* a-Ga-Zn-O (cation ratio Ga:Zn = 5:1), Ga atom (bonded to 4 O; 3.53 Å from the defect) at an O vacancy (charge +2; the missing O was bonded to 2 Ga and 1 Zn; nearest metals Ga at 1.8 Å, Zn at 2.4 Å, Ga at 2.5 Å, Ga at 3.2 Å and Ga at 3.5 Å): LAK on r2SCAN geometries (remark: such values missed their lab check; a learned potential made the glass) ⁷¹Ga quadrupolar coupling constant C_Q 11.2 MHz
* HfZrO4 [Pc], C on O's site next to C on O's site, polar orthorhombic phase, Hf and Zr in alternate (001) planes, charge +4, at a 4-fold site of O, C1 symmetry: HSE06 at r2SCAN's lattice (remark: the structure may be metastable in r2SCAN) C–C bond length at the defect 1.343 Å
* clean GaAs(110), strained by +1.5% in its plane, reaction AsH3(g) → AsH2* + H* (dissociative adsorption; AsH2 goes to the Ga atom and H to the As atom) at two bonded surface atoms (bare Ga and bare As), 1.39 nm² cell: transition-state theory on RPBE//r2SCAN+rVV10 (remark: r2SCAN+rVV10 missed its lab check on barriers) log10 of the reaction rate per free site in s⁻¹ from the gas at 1 Torr and 400 °C -5.7, log10 of the reaction rate per free site in s⁻¹ from the gas at 1 Torr and 550 °C -4.1, log10 of the reaction rate per free site in s⁻¹ from the gas at 1 Torr and 700 °C -3.0
* sphalerite (zinc sulfide), P at the S position (PS), charge -1, atom: S with 4 Zn at 2.31 to 2.38 Å, 3.8 Å from the defect: PBEsol ΔSCF on r2SCAN geometries (remark: such values missed their lab check, which had only other elements) ΔBE(S 2p) vs. defect-free bulk -0.44 eV
* 4H-SiC [P63mc], Pd on Si's site, 4H polytype, charge +1, spin 1/2, on the hexagonal site of Si, about C3v symmetry, nucleus: Si with 4 C at 1.86 to 1.88 Å, 1.86 Å from the atom with the most spin, mean of 3 alike: hybrid DFT (HSE06) spin-up minus spin-down electron count in the atom's Voronoi cell 0.009 electrons, net s-electron spin within the atom's projector augmented-wave sphere -0.002 electrons, p contribution to the site's PAW-sphere spin magnetisation -0.004 electrons, d-projected spin magnetization within the atom's PAW sphere 0.007 electrons
* the gas-phase protolysis MoH2(EtCp)2 + HI → MoH2(EtCp)I + EtCpH, EtCpH: 1-ethylcyclopentadiene: transition-state theory with Eckart tunneling on ωB97M-V//ωB97X-D3(BJ) (remark: this method missed its lab check on rates) log10 of the high-pressure-limit rate constant (cm³ molecule⁻¹ s⁻¹) at 100 °C -39.6, log10 of the high-pressure-limit rate constant (cm³ molecule⁻¹ s⁻¹) at 200 °C -34.1, log10 of the high-pressure-limit rate constant (cm³ molecule⁻¹ s⁻¹) at 300 °C -30.5, log10 of the high-pressure-limit rate constant (cm³ molecule⁻¹ s⁻¹) at 400 °C -28.0
* atomic Rh adsorbed on Al/Rh-terminated RhAl(110) precovered with 4.0 Al(CH3) per nm², 1.01 nm² cell: rev-vdW-DF2 q_Bader(ads) -2.15 e, adsorption-induced work function change 0.36 eV, highest harmonic wavenumber of the adsorbate 171 cm^-1
* IGZO [P2/m], Sn-W pair (SnIn–WIn), with its cations ordered, on the In site with 6 O neighbours at a mean 2.19 Å and the In site with 6 O neighbours at a mean 2.19 Å, net spin 1 μB at charge +3 and 2 μB at charge +2, in a metastable form at charge +2: DFT (r2SCAN) (remark: the pair isn't bound at some charges; this method missed its lab check) (+3/+2) level relative to the valence band maximum 1.56 eV, (+3/+2) level's depth below the conduction band minimum 0.23 eV